DFT results

[LAK on r2SCAN geometries] amorphous In-Zn oxide (In:Zn = 1:3), Zn atom (bonded to 4 O; 2.49 Å from the defect) at interstitial H (charge -1; as a hydroxyl; nearest metals In at 2.5 Å, Zn at 2.5 Å, Zn at 2.6 Å, Zn at 2.6 Å and Zn at 2.7 Å) (remark: such values missed their lab check; a learned potential made the glass; it may ionize in a larger cell; metals trap two of the electrons, and in HSE06 such forms are almost never as stable as charge +1; includes a lasting rearrangement of the glass): C_Q (e²qQ/h) of ⁶⁷Zn = -21.4 MHz
[HSE06 on r2SCAN geometries] amorphous In-Zn-O with In:Zn = 5:1, Zn atom (bonded to 4 O and 1 H; to 4 O without the defect; 1.85 Å from the defect) at interstitial H (charge -1; as H on metal; nearest metals In at 1.8 Å, Zn at 1.9 Å, In at 2.8 Å, Zn at 2.9 Å and In at 2.9 Å) (remark: such values missed their lab check; a learned potential made the glass; usually not the lowest form at this charge): C_Q (e²qQ/h) of ⁶⁷Zn = -15.6 MHz
[HSE06 on r2SCAN geometries] amorphous mixed oxide of indium, gallium and zinc in the atomic proportions 1:1:2, Zn atom (bonded to 4 O; 3.30 Å from the defect) at an O vacancy with one H 4.3 Å away (charge -1; as H on metal; the missing O was bonded to 2 In and 2 Zn; the metals nearest to the vacant site are In at 1.7 Å, Zn at 1.9 Å, Zn at 2.0 Å, Zn at 2.6 Å and Zn at 3.3 Å) (remark: such values missed their lab check; a learned potential made the glass; it may ionize in a larger cell; metals trap two of the electrons, and in HSE06 such forms are almost never as stable as charge +1; includes a lasting rearrangement of the glass): C_Q (e²qQ/h) of ⁶⁷Zn = -9.3 MHz
[r²SCAN] amorphous Ga-Zn-O with Ga:Zn = 2:1, Zn atom (bonded to 4 O; to 5 O without the defect; 2.37 Å from the defect) at an O vacancy holding one H (charge +1; as H on metal; the missing O was bonded to 2 Ga and 1 Zn; nearest metals Ga at 1.6 Å, Zn at 2.4 Å, Ga at 2.4 Å, Ga at 3.1 Å and Ga at 3.1 Å) (remark: such values missed their lab check; a learned potential made the glass): C_Q (e²qQ/h) of ⁶⁷Zn = 19.4 MHz, EFG asymmetry parameter η = 0.59
[LAK on r2SCAN geometries] amorphous Ga-Zn-O with Ga:Zn = 1:5, Zn atom (neighbours O at 1.79, 1.82 and 2.11 Å; nearest metal Zn at 3.02 Å; 2.32 Å from the defect) at an O vacancy (charge +2; the missing O was bonded to 5 Zn; nearest metals Zn at 2.3 Å, Zn at 2.3 Å, Zn at 2.4 Å, Zn at 2.6 Å and Zn at 2.7 Å) (remark: such values missed their lab check; a learned potential made the glass; includes a lasting rearrangement of the glass): C_Q (e²qQ/h) of ⁶⁷Zn = -53.1 MHz, EFG asymmetry parameter η = 0.83
[LAK on r2SCAN geometries] amorphous In-Zn-O with In:Zn = 2:1, Zn atom (bonded to 4 O; 3.53 Å from the defect) at an O vacancy holding one H (charge -1; as H on metal; the missing O was bonded to 3 In and 1 Zn; nearest metals In at 1.9 Å, In at 2.1 Å, In at 2.6 Å, Zn at 2.7 Å and In at 2.9 Å) (remark: such values missed their lab check; a learned potential made the glass; it may ionize in a larger cell; metals trap two of the electrons, and in HSE06 such forms are almost never as stable as charge +1): C_Q (e²qQ/h) of ⁶⁷Zn = 43.9 MHz
[HSE06 on r2SCAN geometries] amorphous mixed oxide of indium, gallium and zinc in the atomic proportions 2:1:3, Zn atom (bonded to 4 O; 3.13 Å from the defect) at an O vacancy holding two H (charge +2; as one H on metal and a hydroxyl; the missing O was bonded to 1 Ga and 3 Zn; nearest metals Zn at 1.9 Å, Zn at 2.0 Å, Zn at 2.3 Å, Ga at 3.1 Å and Zn at 3.4 Å) (remark: such values missed their lab check; a learned potential made the glass): C_Q (e²qQ/h) of ⁶⁷Zn = 15.9 MHz
[HSE06 on r2SCAN geometries] amorphous In-Zn-O with In:Zn = 1:2, Zn atom (bonded to 4 O; 3.58 Å from the defect) at an O vacancy holding one H (charge +1; as H on metal; the missing O was bonded to 2 In and 2 Zn; nearest metals Zn at 1.9 Å, In at 2.3 Å, Zn at 2.6 Å, In at 2.7 Å and Zn at 3.1 Å) (remark: such values missed their lab check; a learned potential made the glass): C_Q (e²qQ/h) of ⁶⁷Zn = 25.9 MHz